Relaxed structures from a DFT study of Ni(PF3) adsorbed on Al-terminated NiAl(100)

They can include metastable forms and reference structures, such as a clean host or a free molecule. Learned potentials proposed many of the starting structures, and made any amorphous part.

A slab (Al48F3Ni37P), relaxed in rev-vdW-DF2 with the first 48 atoms held:
89
Lattice="10.3862 0 0 -3.9947 9.5872 0 0 0 25" pbc="T T F"
Al 1.997 0.4 6
Al 5.992 1.198 6
Al -0.399 1.997 6
Al 3.595 2.796 6
Al 7.59 3.595 6
Al 1.198 4.394 6
Al 5.193 5.193 6
Al -1.198 5.992 6
Al 2.796 6.791 6
Al 6.791 7.59 6
Al 0.399 8.389 6
Al 4.394 9.188 6
Ni 0 0 7.44
Ni 3.995 0.799 7.44
Ni 7.989 1.598 7.44
Ni 1.598 2.397 7.44
Ni 5.593 3.196 7.44
Ni -0.799 3.995 7.44
Ni 3.196 4.794 7.44
Ni 7.19 5.593 7.44
Ni 0.799 6.392 7.44
Ni 4.794 7.19 7.44
Ni -1.598 7.989 7.44
Ni 2.397 8.788 7.44
Al 1.997 0.4 8.881
Al 5.992 1.198 8.881
Al -0.399 1.997 8.881
Al 3.595 2.796 8.881
Al 7.59 3.595 8.881
Al 1.198 4.394 8.881
Al 5.193 5.193 8.881
Al -1.198 5.992 8.881
Al 2.796 6.791 8.881
Al 6.791 7.59 8.881
Al 0.399 8.389 8.881
Al 4.394 9.188 8.881
Ni 0 0 10.321
Ni 3.995 0.799 10.321
Ni 7.989 1.598 10.321
Ni 1.598 2.397 10.321
Ni 5.593 3.196 10.321
Ni -0.799 3.995 10.321
Ni 3.196 4.794 10.321
Ni 7.19 5.593 10.321
Ni 0.799 6.392 10.321
Ni 4.794 7.19 10.321
Ni -1.598 7.989 10.321
Ni 2.397 8.788 10.321
Al 2.013 0.409 11.757
Al 5.991 1.181 11.776
Al -0.396 2.015 11.757
Al 3.603 2.798 11.789
Al 7.613 3.6 11.778
Al 1.197 4.402 11.789
Al 5.203 5.188 11.78
Al -1.214 5.984 11.776
Al 2.787 6.799 11.78
Al 6.781 7.568 11.761
Al 0.395 8.412 11.778
Al 4.378 9.171 11.761
Ni 8.03 1.562 13.203
Ni 1.595 2.392 13.194
Ni 5.625 3.176 13.212
Ni 3.208 4.812 13.209
Ni 0.768 6.414 13.212
Ni 4.785 7.177 13.239
Ni -1.647 8.014 13.203
Ni 6.388 9.583 13.17
Ni 3.992 0.861 13.314
Ni -0.741 4.016 13.314
Ni 7.168 5.568 13.299
Ni 2.382 8.758 13.299
Al 1.961 0.409 14.601
Al 6.035 1.204 14.614
Al -0.377 1.968 14.601
Al 7.624 3.545 14.604
Al -1.21 6.034 14.614
Al 6.774 7.611 14.607
Al 0.339 8.401 14.604
Al 4.42 9.18 14.607
Al 3.588 2.785 14.747
Al 1.191 4.383 14.747
Al 5.248 5.168 14.709
Al 2.752 6.832 14.709
Ni 3.233 4.85 15.782
P 3.559 5.336 17.74
F 4.413 6.619 18.124
F 4.309 4.314 18.692
F 2.329 5.632 18.695

A slab (Al48F3Ni37P), relaxed in rev-vdW-DF2 with the first 48 atoms held:
89
Lattice="10.3862 0 0 -3.9947 9.5872 0 0 0 25" pbc="T T F"
Al 1.997 0.4 6
Al 5.992 1.198 6
Al -0.399 1.997 6
Al 3.595 2.796 6
Al 7.59 3.595 6
Al 1.198 4.394 6
Al 5.193 5.193 6
Al -1.198 5.992 6
Al 2.796 6.791 6
Al 6.791 7.59 6
Al 0.399 8.389 6
Al 4.394 9.188 6
Ni 0 0 7.44
Ni 3.995 0.799 7.44
Ni 7.989 1.598 7.44
Ni 1.598 2.397 7.44
Ni 5.593 3.196 7.44
Ni -0.799 3.995 7.44
Ni 3.196 4.794 7.44
Ni 7.19 5.593 7.44
Ni 0.799 6.392 7.44
Ni 4.794 7.19 7.44
Ni -1.598 7.989 7.44
Ni 2.397 8.788 7.44
Al 1.997 0.4 8.881
Al 5.992 1.198 8.881
Al -0.399 1.997 8.881
Al 3.595 2.796 8.881
Al 7.59 3.595 8.881
Al 1.198 4.394 8.881
Al 5.193 5.193 8.881
Al -1.198 5.992 8.881
Al 2.796 6.791 8.881
Al 6.791 7.59 8.881
Al 0.399 8.389 8.881
Al 4.394 9.188 8.881
Ni 0 0 10.321
Ni 3.995 0.799 10.321
Ni 7.989 1.598 10.321
Ni 1.598 2.397 10.321
Ni 5.593 3.196 10.321
Ni -0.799 3.995 10.321
Ni 3.196 4.794 10.321
Ni 7.19 5.593 10.321
Ni 0.799 6.392 10.321
Ni 4.794 7.19 10.321
Ni -1.598 7.989 10.321
Ni 2.397 8.788 10.321
Al 2.017 0.406 11.758
Al 5.988 1.181 11.775
Al -0.397 2.016 11.754
Al 3.601 2.796 11.79
Al 7.605 3.605 11.774
Al 1.191 4.4 11.783
Al 5.197 5.188 11.789
Al -1.211 5.986 11.784
Al 2.788 6.796 11.782
Al 6.792 7.569 11.758
Al 0.399 8.403 11.784
Al 4.378 9.178 11.755
Ni 0.001 -0.001 13.156
Ni 8.026 1.574 13.198
Ni 1.593 2.384 13.2
Ni 5.621 3.178 13.209
Ni 3.185 4.805 13.214
Ni 0.789 6.399 13.249
Ni 4.803 7.199 13.202
Ni -1.636 8.015 13.215
Ni 3.994 0.853 13.318
Ni -0.768 4.005 13.297
Ni 7.143 5.572 13.317
Ni 2.397 8.757 13.296
Al 1.962 0.407 14.608
Al 6.038 1.2 14.607
Al -0.386 1.961 14.602
Al 7.607 3.552 14.607
Al -1.217 6.028 14.611
Al 6.771 7.619 14.607
Al 0.358 8.394 14.611
Al 4.432 9.191 14.601
Al 3.605 2.784 14.744
Al 1.161 4.359 14.713
Al 5.212 5.189 14.745
Al 2.813 6.841 14.712
Ni 3.154 4.825 15.78
P 2.783 5.117 17.77
F 1.491 5.913 18.236
F 2.599 3.868 18.729
F 3.828 5.904 18.665

A slab (Al48F3Ni37P), relaxed in rev-vdW-DF2 with the first 48 atoms held:
89
Lattice="10.3862 0 0 -3.9947 9.5872 0 0 0 25" pbc="T T F"
Al 1.997 0.4 6
Al 5.992 1.198 6
Al -0.399 1.997 6
Al 3.595 2.796 6
Al 7.59 3.595 6
Al 1.198 4.394 6
Al 5.193 5.193 6
Al -1.198 5.992 6
Al 2.796 6.791 6
Al 6.791 7.59 6
Al 0.399 8.389 6
Al 4.394 9.188 6
Ni 0 0 7.44
Ni 3.995 0.799 7.44
Ni 7.989 1.598 7.44
Ni 1.598 2.397 7.44
Ni 5.593 3.196 7.44
Ni -0.799 3.995 7.44
Ni 3.196 4.794 7.44
Ni 7.19 5.593 7.44
Ni 0.799 6.392 7.44
Ni 4.794 7.19 7.44
Ni -1.598 7.989 7.44
Ni 2.397 8.788 7.44
Al 1.997 0.4 8.881
Al 5.992 1.198 8.881
Al -0.399 1.997 8.881
Al 3.595 2.796 8.881
Al 7.59 3.595 8.881
Al 1.198 4.394 8.881
Al 5.193 5.193 8.881
Al -1.198 5.992 8.881
Al 2.796 6.791 8.881
Al 6.791 7.59 8.881
Al 0.399 8.389 8.881
Al 4.394 9.188 8.881
Ni 0 0 10.321
Ni 3.995 0.799 10.321
Ni 7.989 1.598 10.321
Ni 1.598 2.397 10.321
Ni 5.593 3.196 10.321
Ni -0.799 3.995 10.321
Ni 3.196 4.794 10.321
Ni 7.19 5.593 10.321
Ni 0.799 6.392 10.321
Ni 4.794 7.19 10.321
Ni -1.598 7.989 10.321
Ni 2.397 8.788 10.321
Al 2 0.417 11.757
Al 5.999 1.2 11.789
Al -0.376 2.002 11.779
Al 3.594 2.804 11.79
Al 7.601 3.59 11.78
Al 1.183 4.386 11.776
Al 5.184 5.2 11.781
Al -1.208 5.97 11.761
Al 2.791 6.814 11.778
Al 6.774 7.573 11.762
Al 0.414 8.399 11.757
Al 4.393 9.17 11.776
Ni 3.991 0.794 13.194
Ni 8.021 1.577 13.212
Ni 5.606 3.214 13.21
Ni 3.164 4.816 13.21
Ni 7.181 5.579 13.238
Ni 0.75 6.415 13.202
Ni -1.601 7.984 13.171
Ni -3.954 9.551 13.203
Ni 1.657 2.418 13.316
Ni -0.82 3.97 13.299
Ni 4.779 7.16 13.301
Ni 2.393 8.849 13.314
Al 2.02 0.369 14.602
Al -0.365 1.946 14.604
Al 1.188 4.436 14.614
Al -1.216 6.012 14.606
Al 2.736 6.803 14.605
Al 6.816 7.581 14.607
Al 0.363 8.397 14.601
Al 4.436 9.194 14.614
Al 5.984 1.186 14.747
Al 3.589 2.786 14.749
Al 7.645 3.571 14.707
Al 5.148 5.234 14.711
Ni 5.633 3.25 15.78
P 5.979 3.716 17.739
F 6.841 4.993 18.127
F 6.735 2.683 18.674
F 4.759 4.007 18.709

A slab (Al48F3Ni37P), relaxed in rev-vdW-DF2 with the first 48 atoms held:
89
Lattice="10.3862 0 0 -3.9947 9.5872 0 0 0 25" pbc="T T F"
Al 1.997 0.4 6
Al 5.992 1.198 6
Al -0.399 1.997 6
Al 3.595 2.796 6
Al 7.59 3.595 6
Al 1.198 4.394 6
Al 5.193 5.193 6
Al -1.198 5.992 6
Al 2.796 6.791 6
Al 6.791 7.59 6
Al 0.399 8.389 6
Al 4.394 9.188 6
Ni 0 0 7.44
Ni 3.995 0.799 7.44
Ni 7.989 1.598 7.44
Ni 1.598 2.397 7.44
Ni 5.593 3.196 7.44
Ni -0.799 3.995 7.44
Ni 3.196 4.794 7.44
Ni 7.19 5.593 7.44
Ni 0.799 6.392 7.44
Ni 4.794 7.19 7.44
Ni -1.598 7.989 7.44
Ni 2.397 8.788 7.44
Al 1.997 0.4 8.881
Al 5.992 1.198 8.881
Al -0.399 1.997 8.881
Al 3.595 2.796 8.881
Al 7.59 3.595 8.881
Al 1.198 4.394 8.881
Al 5.193 5.193 8.881
Al -1.198 5.992 8.881
Al 2.796 6.791 8.881
Al 6.791 7.59 8.881
Al 0.399 8.389 8.881
Al 4.394 9.188 8.881
Ni 0 0 10.321
Ni 3.995 0.799 10.321
Ni 7.989 1.598 10.321
Ni 1.598 2.397 10.321
Ni 5.593 3.196 10.321
Ni -0.799 3.995 10.321
Ni 3.196 4.794 10.321
Ni 7.19 5.593 10.321
Ni 0.799 6.392 10.321
Ni 4.794 7.19 10.321
Ni -1.598 7.989 10.321
Ni 2.397 8.788 10.321
Al 1.994 0.405 11.789
Al 5.999 1.192 11.783
Al -0.415 1.988 11.775
Al 3.59 2.796 11.79
Al 7.588 3.577 11.754
Al 1.202 4.412 11.775
Al 5.173 5.187 11.758
Al -1.182 6.003 11.755
Al 2.797 6.776 11.784
Al 6.791 7.612 11.758
Al 0.408 8.383 11.782
Al 4.407 9.194 11.783
Ni 4.006 0.788 13.214
Ni 1.57 2.415 13.21
Ni 5.599 3.208 13.199
Ni -0.835 4.021 13.198
Ni 7.19 5.595 13.157
Ni 4.833 7.166 13.214
Ni -1.605 7.983 13.206
Ni 2.41 8.78 13.247
Ni 0.045 0.021 13.314
Ni 7.956 1.586 13.298
Ni 3.197 4.739 13.317
Ni 0.8 6.422 13.296
Al -0.418 2.042 14.606
Al 7.578 3.632 14.601
Al 1.153 4.392 14.608
Al 5.229 5.187 14.607
Al -1.235 5.99 14.603
Al 2.84 6.785 14.61
Al 6.811 7.562 14.608
Al 4.413 9.152 14.612
Al 1.975 0.406 14.741
Al 6.028 1.233 14.719
Al 3.59 2.809 14.745
Al 0.39 8.34 14.711
Ni 4.027 0.765 15.78
P 4.333 0.446 17.777
F 1.652 9.298 18.281
F -0.699 9.167 18.606
F 4.404 1.678 18.771

A slab (Al48F3Ni37P), relaxed in rev-vdW-DF2 with the first 48 atoms held:
89
Lattice="10.3862 0 0 -3.9947 9.5872 0 0 0 25" pbc="T T F"
Al 1.997 0.4 6
Al 5.992 1.198 6
Al -0.399 1.997 6
Al 3.595 2.796 6
Al 7.59 3.595 6
Al 1.198 4.394 6
Al 5.193 5.193 6
Al -1.198 5.992 6
Al 2.796 6.791 6
Al 6.791 7.59 6
Al 0.399 8.389 6
Al 4.394 9.188 6
Ni 0 0 7.44
Ni 3.995 0.799 7.44
Ni 7.989 1.598 7.44
Ni 1.598 2.397 7.44
Ni 5.593 3.196 7.44
Ni -0.799 3.995 7.44
Ni 3.196 4.794 7.44
Ni 7.19 5.593 7.44
Ni 0.799 6.392 7.44
Ni 4.794 7.19 7.44
Ni -1.598 7.989 7.44
Ni 2.397 8.788 7.44
Al 1.997 0.4 8.881
Al 5.992 1.198 8.881
Al -0.399 1.997 8.881
Al 3.595 2.796 8.881
Al 7.59 3.595 8.881
Al 1.198 4.394 8.881
Al 5.193 5.193 8.881
Al -1.198 5.992 8.881
Al 2.796 6.791 8.881
Al 6.791 7.59 8.881
Al 0.399 8.389 8.881
Al 4.394 9.188 8.881
Ni 0 0 10.321
Ni 3.995 0.799 10.321
Ni 7.989 1.598 10.321
Ni 1.598 2.397 10.321
Ni 5.593 3.196 10.321
Ni -0.799 3.995 10.321
Ni 3.196 4.794 10.321
Ni 7.19 5.593 10.321
Ni 0.799 6.392 10.321
Ni 4.794 7.19 10.321
Ni -1.598 7.989 10.321
Ni 2.397 8.788 10.321
Al 2.013 0.409 11.757
Al 5.99 1.181 11.776
Al -0.396 2.015 11.757
Al 3.603 2.798 11.789
Al 7.612 3.6 11.778
Al 1.197 4.402 11.789
Al 5.203 5.188 11.781
Al -1.214 5.984 11.776
Al 2.788 6.798 11.78
Al 6.782 7.568 11.761
Al 0.395 8.411 11.778
Al 4.378 9.171 11.761
Ni 8.03 1.563 13.203
Ni 1.594 2.392 13.195
Ni 5.625 3.176 13.212
Ni 3.207 4.811 13.21
Ni 0.768 6.413 13.213
Ni 4.786 7.178 13.237
Ni -1.646 8.013 13.204
Ni 6.389 9.583 13.169
Ni 3.992 0.86 13.314
Ni -0.742 4.015 13.313
Ni 7.167 5.568 13.299
Ni 2.383 8.758 13.298
Al 1.961 0.408 14.601
Al 6.035 1.204 14.613
Al -0.378 1.967 14.601
Al 7.624 3.545 14.604
Al -1.21 6.033 14.613
Al 6.774 7.611 14.607
Al 0.34 8.401 14.605
Al 4.42 9.18 14.607
Al 3.589 2.784 14.746
Al 1.189 4.382 14.746
Al 5.247 5.17 14.711
Al 2.755 6.832 14.709
Ni 3.229 4.847 15.78
P 3.52 5.314 17.749
F 4.377 6.588 18.159
F 4.243 4.279 18.707
F 2.273 5.612 18.682
